First-principles data

Crystal, Symmetry, Case, Theory, Result
GePb3C3Sn, R3m, -, PBEsol, lowest zone-center optical phonon frequency (negative if imaginary) 24.95 cm-1
CaAl2S4, R-3m, -, r2SCAN+D3(BJ), lowest zone-center optical phonon frequency (negative if imaginary) 58.59 cm-1
V4TiZr, F-43m, -, PET-OMat-S (machine-learned potential), lowest zone-center optical phonon frequency (negative if imaginary) 89.41 cm-1
ZnBeGe2As4, I-4, +0.5% [110] uniaxial strain, r2SCAN, lowest zone-center optical phonon frequency (negative if imaginary) 90.66 cm-1
In2Ga3N5, R3m, -, PBEsol, lowest zone-center optical phonon frequency (negative if imaginary) 57.71 cm-1; lattice thermal conductivity (κ_xx + κ_yy + κ_zz)/3 at 300 K 53.22 W/(m K); lattice contribution to the thermal conductivity normal to the c axis at 300 K 65.04 W/(m K); average κ_L at 300 K (isotopically pure) 56.64 W/(m K)
Al2CuAgSe4, I-4, pressure: 4 GPa, r2SCAN, lowest zone-center optical phonon frequency (negative if imaginary) 34.75 cm-1
SnGaCuSe4, I-4, fixed CuAlSnSe4 cell, PBEsol, lowest zone-center optical phonon frequency (negative if imaginary) 66.19 cm-1
NaAcSeTe, R3m, -, BEEF-vdW, lowest zone-center optical phonon frequency (negative if imaginary) 41.24 cm-1
Hf3MgO4, Pm-3m, fixed MgHf3N4 cell, PBEsol, lowest zone-center optical phonon frequency (negative if imaginary) -324.5 cm-1
In2AlSe2P2, C2/m, -, HSE03, lowest zone-center optical phonon frequency (negative if imaginary) -94.73 cm-1
Au3InSnBi, R3, +3.6% shear strain between [11-20] and [1-100], PBEsol, lowest zone-center optical phonon frequency (negative if imaginary) 32.60 cm-1
NaAgGa2Te4, I-4, -, r2SCAN, lowest zone-center optical phonon frequency (negative if imaginary) 27.10 cm-1
Sr2CuO2F2, I4/mmm, -, MACE-MPA-0 (machine-learned potential), lowest zone-center optical phonon frequency (negative if imaginary) 112.1 cm-1
GaBa2SbO6, Fm-3m, -, r2SCAN+D3(BJ), lowest zone-center optical phonon frequency (negative if imaginary) 136.8 cm-1; birefringence Δn (n_e − n_o) 0.000
Bi2InO4Br, P4/mmm, -, PBEsol, lowest zone-center optical phonon frequency (negative if imaginary) 36.53 cm-1
HfVGe2, Imm2, -, PET-OMat-S (machine-learned potential), lowest zone-center optical phonon frequency (negative if imaginary) 83.02 cm-1
Ta3Rh5, Amm2, -, PET-MAD-S 1.6 (machine-learned potential), lowest zone-center optical phonon frequency (negative if imaginary) 63.43 cm-1
MoLiNa2F6, Fm-3m, -, LDA, lowest zone-center optical phonon frequency (negative if imaginary) -144.3 cm-1
Zn2Zr3Hf, P4mm, fixed HfZr3Cu2 cell, PET-OMat-S (machine-learned potential), lowest zone-center optical phonon frequency (negative if imaginary) 78.71 cm-1
Co3RhRu2Ta2, C2/m, -, PET-OMat-S (machine-learned potential), lowest zone-center optical phonon frequency (negative if imaginary) 72.21 cm-1
AlAuS2, R-3m, -, PBEsol, lowest zone-center optical phonon frequency (negative if imaginary) 88.25 cm-1; average ε_∞ 8.133; directionally averaged long-wavelength refractive index 2.852; birefringence Δn (n_e − n_o) 0.366
Ru3PtAl4, Pmmm, -, HSE06, lowest zone-center optical phonon frequency (negative if imaginary) 98.25 cm-1
Pd3Co, P4/mmm, "(001) in-plane biaxial strain of +2%, no out-of-plane cell relaxation", PBEsol, lowest zone-center optical phonon frequency (negative if imaginary) 108.1 cm-1
SrZrAs2O8, C2/m, -, PBEsol, lowest zone-center optical phonon frequency (negative if imaginary) -40.97 cm-1; average ε_∞ 3.367; directionally averaged long-wavelength refractive index 1.835
GaAlAsSb, R3m, -, r2SCAN, lowest zone-center optical phonon frequency (negative if imaginary) 57.86 cm-1; lattice thermal conductivity (κ_xx + κ_yy + κ_zz)/3 at 300 K 27.54 W/(m K); lattice contribution to the thermal conductivity normal to the c axis at 300 K 27.49 W/(m K); κ_ph ∥ c at 300 K 27.63 W/(m K); average κ_L at 300 K (isotopically pure) 28.14 W/(m K)
NiSi (nickel monosilicide), Pmmn, +3.38% [001]/[010] shear strain, HSE06, lowest zone-center optical phonon frequency (negative if imaginary) 188.1 cm-1
VAu3Se4, P-43m, -, PBEsol, lowest zone-center optical phonon frequency (negative if imaginary) 32.06 cm-1
3R-NbS2, R3m, +1.5% shear strain between [11-20] and [0001], rVV10, lowest zone-center optical phonon frequency (negative if imaginary) 202.0 cm-1
MoPt2-type VPt2, Immm, -0.75% biaxial strain in the (010) plane, r2SCAN, lowest zone-center optical phonon frequency (negative if imaginary) 108.4 cm-1
Cd2ICl3, Cm, -, rVV10, lowest zone-center optical phonon frequency (negative if imaginary) 19.05 cm-1
rock-salt calcium oxide, Fm-3m, -1% (110) biaxial strain, rigid-ion Morse (force field), lowest zone-center optical phonon frequency (negative if imaginary) 388.2 cm-1
TaCsOBrCl3, P1, -, r2SCAN+D3(BJ), lowest zone-center optical phonon frequency (negative if imaginary) 37.27 cm-1